Computed values

formula, case, functional, remark, thermodynamic transition level ε(0/-1) referenced to the valence band maximum of monoclinic HfO2 [eV]
O vacancy with added F near the interface of monoclinic HfO2(001) on amorphous SiO2, 0.5 Å into the monoclinic HfO2 from interface 2, TASK, one site in one model; a metastable level in HSE06; includes a wider rearrangement of the stack; the same calculation in HSE06 missed its lab check, 3.59